{"formula": "α-cristobalite SiO2(101) slab with single (Q3) silanols at a coverage of 4.9 nm⁻²", "case": "Ga atom (in C2H6GaO3; bonded to 2 C, and to 2 O of the surface) of the adsorbed product of the step O-GaMe2* + O3 → O-GaMe(CH2-OOOH)* (earlier: GaMe3 binds at O-H and loses Me as CH4), coverage 0.61 per nm²", "xc": "PBEsol ΔSCF on r2SCAN+rVV10 geometries", "remark": "not checked against measurements; the product may have lower forms", "core-level Ga 2p3/2 binding-energy shift (relative to Ga bonded to 3 C in gaseous GaMe3) [eV]": 0.09}